DFT-r2SCAN run on KAuCl4 in P21/c, Co substituting for Au (site 1 of 2), 1 in 4 finished: net spin magnetic moment per cell = 2 Bohr magnetons, maximum spin magnetic moment on a single atom = 1.911 Bohr magnetons
DFT-r2SCAN run on monoclinic HfNb2Sn in No. 11, (100) face, t_film = 4.2 Å finished: surface energy γ = 1.97 J/m²
DFT (LDA) run on Sr2AlNbO6 in Fm-3m, Ru substituting for Al, 1 in 4 finished: net spin magnetic moment per cell = 0.999 Bohr magnetons, maximum spin magnetic moment on a single atom = 0.725 Bohr magnetons
DFT-r2SCAN run on trigonal ordered Hf0.25Zr0.75Sb0.5As0.5 in No. 156, O_i⁰ center, 32-atom host supercell, chemical potentials taken from the elemental phases (remark: doubtful) finished: defect formation energy = -1.85 eV
B3PW91 run on CuF3 in P6322, Cd substituting for Cu, 1 in 6 finished: calculated width of the largest electronic gap close to E_F = 1.452 eV, calculated electronic gap between occupied and empty levels = 0.000 eV, net spin magnetic moment per cell = 0.997 Bohr magnetons, maximum spin magnetic moment on a single atom = 1.147 Bohr magnetons
DFT-PBEsol run on orthorhombic BaSr2Y3Ag3In3 in No. 44 finished: heat of formation = -0.30 eV per atom
r2SCAN+SOC run on rhombohedral Au6CuAgSn6 in No. 146 finished: cell volume per atom = 22.7 Å³ per atom
MS-PBEl run on tetragonal Sc2Pt4AlSi3 in No. 115, Si_Sc⁰ center, 40-atom host supercell, chemical potentials taken from the elemental phases (remark: doubtful: it includes the strain energy of another functional's geometry) finished: defect formation energy = 4.25 eV
MACE-MPA-0 (machine-learned potential) run on monoclinic In2Ga2BAs5 in No. 8 finished: frequency of the lowest Γ-point optical mode (negative values denote imaginary frequencies) = 49.16 cm⁻¹
r2SCAN+rVV10 run on TiPdTe4 in P-3m1, Ni substituting for Pd, 1 in 4 finished: substitution energy E_sub = 0.19 eV
DFT-PBEsol run on Ta2NbN3 in P-6, Mo substituting for Nb, 1 in 6 finished: near-Fermi-level density of states (DOS, window half-width ≈ 0.4 eV) = 0.193 states/eV per atom
DFT-r2SCAN run on monoclinic Cs6AlSb3 in No. 11, Ge_Sb center (8-fold site), on 1 of 12 sublattice sites finished: net spin magnetic moment per cell = 1 Bohr magnetons, maximum spin magnetic moment on a single atom = 0.269 Bohr magnetons
HSE03 run on tetragonal PdNi4 in No. 87, (110) face, t_film = 12.0 Å finished: vacuum work function = 4.12 eV
DFT-PBEsol run on tetragonal HfVGa in No. 129, (100) face, t_film = 5.5 Å finished: vacuum work function = 3.98 eV
DFT-PBEsol run on Rb4IrO4 in C2/m, neutral Rb vacancy (6-fold site), 36-atom cell finished: net spin magnetic moment per cell = 11 Bohr magnetons, maximum spin magnetic moment on a single atom = 1.206 Bohr magnetons
DFT-r2SCAN run on cubic YbPt3 in No. 221 finished: ρ = 18.67 g cm⁻³
vdW-DF run on Pt5Ni4 in C2/m finished: near-Fermi-level density of states (DOS, window half-width ≈ 0.2 eV) = 1.563 states/eV per atom, spin polarisation of the electronic states near the Fermi level = -47.86 %, maximum spin magnetic moment on a single atom = 0.718 Bohr magnetons
HISS+SOC run on chalcopyrite Ga0.5Al0.5As finished: calculated smallest direct gap = 2.234 eV
DFT-r2SCAN run on trigonal ordered In0.875Ga0.125P0.625As0.375 in No. 156, V_In⁰ center (site 1 of 7), 48-atom supercell finished: average displacement of first-nearest-neighbor atoms away from the defect site = -0.261 Å, largest atomic shift in the host crystal = 0.437 Å
DFT-HSE06 run on tetragonal BaSc2O4 in No. 141 finished: a-axis lattice constant = 6.662 Å, unit-cell edge length c = 9.435 Å
DFT-r2SCAN run on orthorhombic Pd6CuZn2 in No. 69, H_i⁰ center, 27-atom supercell finished: near-Fermi-level density of states (DOS, window half-width ≈ 0.4 eV) = 0.488 states/eV per atom
DFT-r2SCAN run on triclinic NaAuI4O12 in No. 1, Si_I center (site 2 of 4), on 1 of 8 sublattice sites finished: substitution energy E_sub = -4.87 eV
DFT-HSE06 run on monoclinic Y3Sc2InN6 in No. 10, C_N center (next to 2 Sc and 4 Y), on 1 of 12 sublattice sites (remark: doubtful) finished: net spin magnetic moment per cell = 0.250 Bohr magnetons, maximum spin magnetic moment on a single atom = 0.069 Bohr magnetons
r2SCAN+rVV10 run on rhombohedral Ge6SnSe8 in No. 148, 2D slab, number of layers: 1 finished: heat of formation = -0.11 eV per atom
DFT-r2SCAN run on trigonal Ta4WC2N3 in No. 156 finished: near-Fermi-level density of states (DOS, window half-width ≈ 0.4 eV) = 0.275 states/eV per atom
DFT-r2SCAN run on monoclinic Sr2NiGe2 in No. 12, V_Sr⁰ center (8-fold site), 30-atom supercell finished: average displacement of first-nearest-neighbor atoms away from the defect site = 0.005 Å, largest atomic shift in the host crystal = 0.222 Å
HSE12s run on orthorhombic LaBrI2 in No. 63, 2D slab, 2-layer finished: conduction band minimum below the vacuum level = 3.53 eV
DFT (LDA) run on rhombohedral Y4PdAg2Ga in No. 166, In_Ga center, on 1 of 4 sublattice sites finished: near-Fermi-level density of states (DOS, window half-width ≈ 0.4 eV) = 0.709 states/eV per atom
HSE03 run on monoclinic ordered InCl0.6I0.4 in No. 12, (100) face, t_film = 6.3 Å finished: calculated smallest direct gap = 2.391 eV
r2SCAN+SOC run on Sn3GeSi10 in Cm, neutral Ge-on-Si antisite (site 2 of 10), 42-atom cell, from the pure elements (remark: doubtful: it includes the strain energy of another functional's geometry) finished: defect formation energy = -0.07 eV
optB86b-vdW run on hexagonal Nb2CoAl3 in No. 194 (remark: doubtful: it includes the strain energy of another functional's geometry) finished: heat of formation = -0.46 eV per atom
DFT-r2SCAN run on cubic tantalum (Ta) in No. 229, (311) face, t_film = 3.5 Å finished: surface energy γ = 2.85 J/m²; vs measured: Ta (bcc, Im-3m): mean surface energy 2.9 J/m² (value for 0 K)